Calculated properties

compound & case & method & remark & electronic reaction energy [eV] & reaction free energy with each gas at 1 bar (200 °C) [eV] & reaction free energy with each gas at 1 bar (300 °C) [eV] & reaction free energy with each gas at 1 bar (400 °C) [eV] \\
\hline
reaction Pt(CH3)3Cp(g) + 8 HCOOH(g) → Pt(s) + 16 CO(g) + 15 H2(g) & - & RPBE//rev-vdW-DF2 & this method missed its lab check, putting depositions too far uphill & 16.32 & -1.54 & -4.49 & -7.46 \\
reaction Al(CH3CH(CH2)CH3)3(g) + 1/3 [CuCl]3(g) → Cu(s) + Al(CH3CH(CH2)CH3)2Cl(g) + CH3C(CH2)CH3(g) + 1/2 H2(g) & - & r2SCAN+rVV10//rev-vdW-DF2 & this method missed its lab check, putting depositions too far uphill & -0.79 & -1.76 & -1.93 & -2.11 \\
reaction MoOCl4(g) + Si2Cl6(g) + 6 H2(g) → MoSi2(s) + 10 HCl(g) + H2O(g) & - & RPBE//rev-vdW-DF2 & this method missed its lab check, putting depositions too far uphill & 3.29 & 1.24 & 0.78 & 0.33 \\
reaction Mo5Si3(s) + Mo(CO)6(g) → 3 SiO2(s) + 6 MoC(s) & - & optB88-vdW//rev-vdW-DF2 & this method missed its lab check, putting depositions too far uphill & -16.90 & -14.82 & -14.37 & -13.93 \\
the reaction Ni(dmap)2(g) + 4 SiH3Cl(g) → NiSi2(s) + Hdmap(g) + CH3N(CH3)CH2C(CH3)O(g) + 2 SiH2Cl2(g) + 4 H2(g) & Hdmap: 1-dimethylamino-2-propanol, dmap: 1-dimethylamino-2-propoxide & rev-vdW-DF2 & this method missed its lab check, putting depositions too far uphill & -1.48 & -3.70 & -4.12 & -4.54 \\
reaction Co(iPr-dad)2(g) + 2/3 Si3H8(g) → CoSi2(s) + 2 iPr-dad(g) + 8/3 H2(g) & iPr-dad: 1,4-diisopropyl-1,4-diazabutadiene & RPBE//rev-vdW-DF2 & this method missed its lab check, putting depositions too far uphill & -1.81 & -3.79 & -4.16 & -4.53 \\
the reaction W(CO)6(g) + 9/2 N2H4(g) → W(s) + 6 HCN(g) + 3/2 N2(g) + 6 H2O(g) & - & optB88-vdW//rev-vdW-DF2 & this method missed its lab check, putting depositions too far uphill & 1.60 & -4.85 & -6.02 & -7.19 \\
reaction Ti(CH3)Cl3(g) + 2 SiH3Cl(g) → TiSi2(s) + CH4(g) + 5 HCl(g) & - & r2SCAN+rVV10//rev-vdW-DF2 & this method missed its lab check, putting depositions too far uphill & 2.70 & 1.20 & 0.88 & 0.57 \\
reaction 3 HfCpCl3(g) + 21/4 N2H4(g) → Hf3N4(s) + 3 CpH(g) + 3/2 H2(g) + 9/4 N2(g) + 9 HCl(g) + 2 NH3(g) & - & rev-vdW-DF2 & this method missed its lab check, putting depositions too far uphill & 1.91 & -5.52 & -6.69 & -7.88 \\
the reaction 3 MoF5(g) + 6 SiH3CH3(g) → Mo3Si(s) + 5 SiF3CH3(g) + 9 H2(g) + CH3(g) & - & RPBE//rev-vdW-DF2 & this method missed its lab check, putting depositions too far uphill & -15.68 & -18.28 & -18.76 & -19.26 \\
ZrF4(g) + 4/3 Si3H8(g) → ZrSi2(s) + 2 SiF2(g) + 16/3 H2(g) & - & r2SCAN+rVV10//rev-vdW-DF2 & this method missed its lab check, putting depositions too far uphill & 2.22 & -0.63 & -1.16 & -1.69 \\
reaction Hf(CH3)2Cp2(g) + SiH4(g) → HfSi(s) + 2 CpH(g) + 1/2 C2H4(g) + H2(g) + CH4(g) & - & RPBE//rev-vdW-DF2 & this method missed its lab check, putting depositions too far uphill & -0.03 & -1.58 & -1.91 & -2.23 \\
the reaction Mo(N(CH3)2)4(g) + 32/13 BH3(g) → Mo(s) + 32/13 BH2N(CH3)2(g) + 8/13 HN(CH3)2(g) + 6/13 N2(g) + 24/13 CH4(g) & - & RPBE//rev-vdW-DF2 & this method missed its lab check, putting depositions too far uphill & -7.08 & -8.10 & -8.35 & -8.59 \\
the reaction NiCp(NO)(g) + SiH4(g) → NiSi(s) + 4/5 CpH(g) + CO(g) + 3/5 H2(g) + NH3(g) & - & RPBE//rev-vdW-DF2 & this method missed its lab check, putting depositions too far uphill & -2.61 & -3.44 & -3.64 & -3.84 \\
reaction Co(CH2CHCH2)(CO)3(g) + 1/4 chd(g) → Co(s) + 3/4 C6H6(g) + 3 CO(g) + 5/4 H2(g) & chd: 1,3-cyclohexadiene & r2SCAN+rVV10//rev-vdW-DF2 & this method missed its lab check, putting depositions too far uphill & 2.39 & -0.33 & -0.81 & -1.29 \\
reaction Ti(N(CH3)2)4(g) + 3 AlH3(N(CH3)3)(g) → Al3Ti(s) + 3 N(CH3)3(g) + 4 CH3NCH2(g) + 13/2 H2(g) & - & RPBE//rev-vdW-DF2 & this method missed its lab check, putting depositions too far uphill & 3.37 & -3.33 & -4.54 & -5.77 \\
the reaction TaH3Cp2(g) + 2/3 Si3H8(g) → TaSi2(s) + 2 CpH(g) + 19/6 H2(g) & - & r2SCAN+rVV10//rev-vdW-DF2 & this method missed its lab check, putting depositions too far uphill & -0.54 & -2.61 & -3.03 & -3.45 \\
formation of solid TiSi from gaseous Ti(C6H6)2 and SiH4 with release of 2 C6H6(g) and 2 H2(g) & - & optB88-vdW//rev-vdW-DF2 & this method missed its lab check, putting depositions too far uphill & -1.55 & -2.69 & -2.91 & -3.14 \\
reaction 4 Co(s) + Si2H6(g) → 2 Co2Si(s) + 3 H2(g) & - & rev-vdW-DF2 & not checked against measurements & -3.20 & -4.14 & -4.31 & -4.49 \\
the reaction 2 Mo2N(s) + N2H4(g) → 4 MoN(s) + 2 H2(g) & - & RPBE//rev-vdW-DF2 & not checked against measurements & -1.30 & -1.98 & -2.02 & -2.07 \\
reaction Ir(CH2CHCH2)(CO)3(g) + 7/2 H2(g) → Ir(s) + 3 CO(g) + 3 CH4(g) & - & optB88-vdW//rev-vdW-DF2 & this method missed its lab check, putting depositions too far uphill & -1.49 & -2.30 & -2.54 & -2.76 \\
reaction 5 Ti(CH3CH(CH3)O)4(g) + 12 SiHCl3(g) → Ti5Si3(s) + 9 SiCl4(g) + 20 CH3C(CH3)O(g) + 16 H2(g) & - & optB88-vdW//rev-vdW-DF2 & this method missed its lab check, putting depositions too far uphill & 31.58 & 8.44 & 4.40 & 0.36 \\
the reaction Ni(tmeda)Cl2(g) + H2O2(g) → Ni(s) + tmeda(g) + O2(g) + 2 HCl(g) & tmeda: tetramethylethylenediamine & rev-vdW-DF2 & this method missed its lab check, putting depositions too far uphill & 2.06 & 0.27 & -0.04 & -0.34 \\
the reaction Ti(CH3CH(CH3)O)4(g) → Ti(s) + 4 C2H2(g) + 4 CO(g) + 10 H2(g) & - & RPBE//rev-vdW-DF2 & this method missed its lab check, putting depositions too far uphill & 22.26 & 8.16 & 5.80 & 3.42 \\